compound & method & remark & ideal work of separation [J/m^2] & work of adhesion (capped at twice the metal surface energy) [J/m^2] & angle of contact [°] \\
\hline
Ti(0001) bonded to B-terminated aluminium diboride-type MgB2(0001) & r2SCAN+rVV10 & this method failed its lab check & 8.05 & 4.81 & 0 \\